DFT (PBEsol) predicts that Cu diffusion along the coincidence interface of Ru(0001) with N-terminated WC-type TaN(0001) (domain-matched at 16:13 surface unit cells, 13.9° twist, TaN carrying strains of 2.2% and 2.2%) (remark: the same calculation in r2SCAN missed its lab check; an idealized interface; not relaxed in its magnetic state) has a Cu_Ru–V_Ru pair migration barrier along [2$\bar{1}$$\bar{1}$0] of 2.22 eV and a Cu_Ru–V_Ru pair migration barrier along [01$\bar{1}$0] of 2.22 eV.